formula; system; theory; remark; mean energy of the lowest Hf d level in the conduction band above the valence band edge [eV]; E_d,min − E_V for the lowest Hf d level in the conduction band [eV]; E_top − E_VBM of the lowest Hf d resonance in the conduction band [eV]; filling of the lowest Hf d level in the conduction band [%]; localization on Hf of the lowest Hf d level in the CB [%]
rutile GeO2:Hf (P42/mnm) with Hf_Ge on 2.08% of Ge sites, 7.5×10²⁰ cm⁻³; neutral dopants on a regular lattice, r2SCAN cell of the dopant-free crystal, SOC off; LAK on r2SCAN geometries; not checked against measurements; 5.10; 4.99; 5.32; 0.0; 52
Hf_Ge-doped rutile-type GeO2 (P42/mnm) at 6.25% Ge-site occupancy (2.2×10^21 cm^-3); neutral dopants on a regular lattice, r2SCAN cell of the dopant-free crystal, SOC off; LAK on r2SCAN geometries; not checked against measurements; 5.18; 4.96; 5.33; 0.0; 54